Q: What does HISS give for ilmenite-type Cl3MnNa (remark: without LO-TO splitting)?
A: The highest phonon wavenumber at q = 0 (without LO–TO splitting) is 241 1/cm.

Q: What does DFT-PBEsol give for tetragonal Fe3Si4 in I4/mmm (remark: without LO-TO splitting)?
A: The highest phonon wavenumber at q = 0 (without LO–TO splitting) is 487 1/cm.